Simulation summary

## a single Rh adatom at a B step (with a triangular microfacet), with In in every second site of its edge, of Rh(111)
transition-state theory on PBEsol results
remark: the same calculation in r2SCAN+rVV10 missed its lab check on barriers; the adatom is metastable, as it's lower once it enters or rearranges the surface; the added element's arrangement is assumed
Γ_edge per path for hops along the step foot at 25 °C: 1.4 s⁻¹
Γ_edge per path for hops along the step foot at 100 °C: 390 s⁻¹
Γ_edge per path for hops along the step foot at 250 °C: 240000 s⁻¹
Γ_edge per path for hops along the step foot at 400 °C: 8.6e+06 s⁻¹

## a single Ru adatom at an A step (with a square microfacet), with Bi in every third site of its edge, of Ru(0001)
transition-state theory on PBEsol results
remark: the same calculation in r2SCAN+rVV10 missed its lab check on barriers; the adatom is metastable, as it's lower once it enters or rearranges the surface; functionals disagree on its spin; the added element's arrangement is assumed
Γ_edge per path for hops along the step foot at 25 °C: 2.4e-17 s⁻¹
Γ_edge per path for hops along the step foot at 100 °C: 1.9e-11 s⁻¹
Γ_edge per path for hops along the step foot at 250 °C: 0.00011 s⁻¹
Γ_edge per path for hops along the step foot at 400 °C: 0.58 s⁻¹